Task: estimate the r2SCAN+rVV10 result for a nonpolar o-phase (Pbcn) ZrO2 (100) film with 6 layers of metal ions and vacuum on both sides (hkl in the 5.0 × 5.6 × 5.2 Å cell setting, O → 2 F substitution at a coverage of 1 per 29 Å² on each surface) (remark: not checked against measurements; the Pbcn crystal isn't quite a minimum).
Answer: eff. coordination no., cation layer 1 from the surface, avg. of both faces 5.3, eff. coordination no., cation layer 2 from the surface, avg. of both faces 5.9 and eff. coordination no., cation layer 3 from the surface, avg. of both faces 5.8